Simulation summary

a-Si–B–O–N (35.6 at.% Si, 6.3 at.% B, 13.4 at.% O and 44.8 at.% N)
functional: DFT-r2SCAN
remark: a learned potential made the glass
static dielectric constant: 7.282

a-Si–Al–B–O–N (26.8 at.% Si, 12.4 at.% Al, 2.1 at.% B, 25.9 at.% O and 32.9 at.% N)
functional: DFT-r2SCAN
remark: a learned potential made the glass
static dielectric constant: 7.807

a-Zr–Hf–Al–Ta–O (14 at.% Zr, 8 at.% Hf, 6 at.% Al, 5.4 at.% Ta and 66.6 at.% O)
functional: DFT-r2SCAN
remark: a learned potential made the glass
static dielectric constant: 18.836

amorphous Sn62Ga26W12 oxide
functional: DFT-r2SCAN
remark: a learned potential made the glass
static dielectric constant: 12.889

amorphous Si89Al11 oxide
functional: DFT-r2SCAN
remark: a learned potential made the glass
static dielectric constant: 4.014

a-GeSeS (atomic ratio Ge:Se:S = 38:29:33)
functional: DFT-r2SCAN
remark: a learned potential made the glass
static dielectric constant: 9.334

a-Hf–Al–La–O–N (29.2 at.% Hf, 5 at.% Al, 4.2 at.% La, 40.7 at.% O and 21 at.% N)
functional: DFT-r2SCAN
remark: a learned potential made the glass
static dielectric constant: 21.129

amorphous Ge35Sn12S53
functional: DFT-r2SCAN
remark: a learned potential made the glass
static dielectric constant: 18.744

a-Zn–Ga–O (24.2 at.% Zn, 20.6 at.% Ga and 55.2 at.% O)
functional: DFT-r2SCAN
remark: a learned potential made the glass
static dielectric constant: 11.451

amorphous Si70Al13Zr9Y8 oxynitride with 38% N
functional: DFT-r2SCAN
remark: a learned potential made the glass
static dielectric constant: 9.279

a-AsSbTe (atomic ratio As:Sb:Te = 25:32:43)
functional: DFT-r2SCAN
remark: a learned potential made the glass
static dielectric constant: 45.860

amorphous Al77P23 oxide
functional: DFT-r2SCAN
remark: a learned potential made the glass
static dielectric constant: 6.863

a-GeTeS (atomic ratio Ge:Te:S = 32:29:39)
functional: DFT-r2SCAN
remark: a learned potential made the glass
static dielectric constant: 12.231

amorphous Al78Hf11Ti11 oxide
functional: DFT-r2SCAN
remark: a learned potential made the glass
static dielectric constant: 11.314

a-La32.4Ta3.4Hf2.3O61.8
functional: DFT-r2SCAN
remark: a learned potential made the glass
static dielectric constant: 25.312

a-BN (atomic ratio B:N = 59:41, mass density 3.486 g cm⁻³)
functional: DFT-r2SCAN
remark: a learned potential made the glass
static dielectric constant: 10.507